First-principles data

WC gives In2O (space group Pn-3m) an average volume per atom of 21 A^3/atom.
r2SCAN predicts that ordered SnGe$_{1.5}$Si$_{0.5}$N$_4$ (space group Cm) ((001) plane strained biaxially by +0.5%) has an average volume per atom of 11 A^3/atom.